DFT results

compound	space group	functional	result
RhTlCs2F6	#225	r2SCAN	mean Cs Bader volume 34.7 Å³; mean Tl Bader volume 25.7 Å³; mean Rh Bader volume 11.9 Å³; mean F Bader volume 14.9 Å³
Zn5Zr3	#63	r2SCAN	interband ε_2 at 0.5 eV 55; interband ε_2 at 0.75 eV 50; interband ε_2 at 1 eV 43; interband ε_2 at 1.25 eV 35; interband ε_2 at 1.5 eV 26; interband ε_2 at 2 eV 14
SrPt3Ge2	C2/m	r2SCAN	minimum platinum–germanium bond distance d_min 2.46 Å; minimum strontium–platinum bond distance d_min 3.24 Å
MoNdO4Br	#2	r2SCAN	modulus of rigidity 20.5 GPa; E 54.6 GPa; Poisson ratio 0.33; density ρ 4.79 g/cc; modulus of hydrostatic compression 48.4 GPa; universal anisotropy factor A_U 4.2
Pd6AuAl	P4/mmm	r2SCAN	interband ε_2 at 0.5 eV 84; interband ε_2 at 0.75 eV 44; interband ε_2 at 1 eV 33; interband ε_2 at 1.25 eV 25; interband ε_2 at 1.5 eV 22; interband ε_2 at 2 eV 17
MnTcO4Cl	C2/m	r2SCAN+U	E_hull 9 meV atom⁻¹; density ρ 3.22 g/cc
SrLaCuAlO5	Pbcm	r2SCAN	electron effective mass along c 0.77 m_e; electron effective mass along b 0.79 m_e
Rh2Ba3O7	#139	r2SCAN	density of states at the Fermi level 0.48 per eV per atom
InZn11Au	#12	r2SCAN	reflectance at 450 nm 84 %; reflectance at 550 nm 84 %; reflectance at 633 nm 84 %; reflectance at 650 nm 83 %
Co2MgY6	#71	r2SCAN	mean Y Bader volume 23.2 Å³; mean Mg Bader volume 33.8 Å³; mean Co Bader volume 30.7 Å³
NbZrSc14	#38	r2SCAN	Sc 3d projected DOS at the Fermi level (states/eV per Sc atom) 0.69; Zr 4d projected DOS at the Fermi level (states/eV per Zr atom) 1.48; Nb 4d projected DOS at the Fermi level (states/eV per Nb atom) 0.86
CoCaNa2O4	#82	r2SCAN+U	cobalt 3d occupation number per atom 6.8; DOS-weighted average of E − E_VBM over occupied Co 3d states -4.48 eV; oxygen 2p occupation number per atom 5.1; DOS-weighted average of E − E_VBM over occupied O 2p states -1.89 eV
TaKTeO6	#163	r2SCAN	principal component of the electric field gradient at the potassium site -1.27 ×10²¹ V/m²; quadrupole asymmetry parameter for potassium 0.00; unsigned quadrupole coupling constant (QCC) of K 1.85 MHz; frequency of the uppermost K NQR line 0.927 MHz; principal component of the electric field gradient at the tantalum site 13.3 ×10²¹ V/m²; quadrupole asymmetry parameter for tantalum 0.00
MgKRbH4	#63	r2SCAN	rubidium 4p occupation number per atom 6.0; DOS-weighted average of E − E_VBM over occupied Rb 4p states -10.07 eV; potassium 3p occupation number per atom 6.0; DOS-weighted average of E − E_VBM over occupied K 3p states -12.98 eV; hydrogen 1s occupation number per atom 1.6; DOS-weighted average of E − E_VBM over occupied H 1s states -1.20 eV
Cu2Mg2CaGe2	#166	r2SCAN	copper 3d occupation number per atom 9.8; occupied Cu 3d band centre relative to E_F -3.44 eV; germanium 4s occupation number per atom 1.6; occupied Ge 4s band centre relative to E_F -9.06 eV; germanium 4p occupation number per atom 4.2; occupied Ge 4p band centre relative to E_F -2.96 eV
Pd3Sc2Sr	#123	r2SCAN	lightness in the CIE L*a*b* color space 76; a* value 4; CIELAB b* 16; C* 16